Calculated properties

r2SCAN+rVV10 run on free-standing (101)-oriented anatase TiO₂ film (I41/amd, 6 cation layers thick), dopants in the second cation layer: 2 Y for Ti and 1 O vacancy in a bare 2×1 cell of 39 Å² (remark: not checked against measurements) finished: average bond-vector change from doping in cation layer 1, counting from the doped side = 0.42 Å, average bond-vector change from doping in cation layer 2, counting from the doped side = 0.78 Å, average bond-vector change from doping in cation layer 3, counting from the doped side = 0.27 Å, average bond-vector change from doping in cation layer 4, counting from the doped side = 0.07 Å, average bond-vector change from doping in cation layer 5, counting from the doped side = 0.03 Å, average bond-vector change from doping in cation layer 6, counting from the doped side = 0.01 Å